compound	case	theory	remark	result
slab model of the orthorhombic Pca21 ZrO₂ (001) surface (free-standing, 4 cation layers)	polar axis along c, bare slab, optimized in-plane lattice constants, areas and face labels from the as-cut cell and its polarization	r2SCAN+rVV10	not checked against measurements; the film left that phase as it relaxed, and what it became depends on the search; the k-mesh can miss a band edge	ionisation potential at the positive polar surface 8.36 eV; ionization potential (IP) of the negative polar face 8.36 eV; χ (P⁺ surface) 3.65 eV; electron affinity of the negative polar surface 3.65 eV; calculated energy gap (counting any surface states) 4.71 eV
a free-standing (010) film of 6 cation layers cut from polar orthorhombic (Pca21) HfO2	polar axis c, at +3% biaxial strain, bare	r2SCAN+rVV10	not checked against measurements; it may have no barrier to the lower form; only metastable; the k-mesh can miss a band edge	energy from the valence band maximum to the vacuum level (average of both surfaces) 7.45 eV; Eea averaged over the two sides 3.29 eV; calculated energy gap (counting any surface states) 4.16 eV
a free-standing (-111) film of 2 cation layers cut from monoclinic (P21/c) Hf0.5Zr0.5O2	Hf and Zr in alternate planes, in-plane lattice relaxed, with areas as cut, bare	r2SCAN+rVV10	the same calculation in HSE06 missed its lab check; the k-mesh can miss a band edge	ionisation potential from the bulk valence band maximum at the higher-vacuum-level face 7.23 eV; IE from the bulk valence band edge (lower-E_vac face) 7.11 eV